Calculated properties

derived from Eliashberg theory (on r²SCAN's linear response, with PBEsol's spin-orbit correction) predicts that Hf2MoAl3 [R-3m] has a J_d (clean limit) of 3.37 MA/cm².
derived from Eliashberg theory (on r²SCAN's linear response, with PBEsol's spin-orbit correction) predicts that Hf2NbIn [Cmcm] (spin-orbit: if heavy) has a J_d (clean limit) of 9.92 MA/cm².
derived from Eliashberg theory (on r²SCAN's linear response, with PBEsol's spin-orbit correction) gives tetratin triphosphide (Sn4P3) [R-3m] a J_d (clean limit) of 4 MA/cm².
derived from Eliashberg theory (on r²SCAN's linear response, with PBEsol's spin-orbit correction) predicts that tungsten diarsenide (WAs2) [C2/m] has a J_d (clean limit) of 5.5 MA/cm².
derived from Eliashberg theory (on r²SCAN's linear response, with PBEsol's spin-orbit correction) gives In2Te [P-3m1] a J_d (clean limit) of 4 MA/cm².
derived from Eliashberg theory (on r²SCAN's linear response, with PBEsol's spin-orbit correction) gives MoPt4 [Immm] (spin-orbit: if heavy) a J_d (clean limit) of 11.11 MA/cm².
derived from Eliashberg theory (on r²SCAN's linear response, with PBEsol's spin-orbit correction) predicts that Sc5SbSe5 [Cm] (spin-orbit: if heavy) has a J_d (clean limit) of 0.00 MA/cm².
derived from Eliashberg theory (on r²SCAN's linear response, with PBEsol's spin-orbit correction) gives La2SnAs [Cmcm] a J_d (clean limit) of 2.03 MA/cm².
derived from Eliashberg theory (on r²SCAN's linear response, with PBEsol's spin-orbit correction) predicts that Hf3Sn [I4/mmm] has a J_d (clean limit) of 0.82 MA/cm².
derived from Eliashberg theory (on r²SCAN's linear response, with PBEsol's spin-orbit correction) predicts that rocksalt hafnium mononitride has a J_d (clean limit) of 200.9 MA/cm².
derived from Eliashberg theory (on r²SCAN's linear response, with PBEsol's spin-orbit correction) predicts that Nb6PdPt [Pm-3] has a J_d (clean limit) of 75 MA/cm².
derived from Eliashberg theory (on r²SCAN's linear response, with PBEsol's spin-orbit correction) predicts that C49 HfSi2 [Cmcm] has a J_d (clean limit) of 0.00 MA/cm².